Computed values

Ta(NtBu)(NEt2)3 adsorbed on bare Pd(111), molecularly adsorbed at 0.61 per nm²
functional: vdW-DF2
shortest adsorbate–surface Ta–Pd distance: 2.94 Å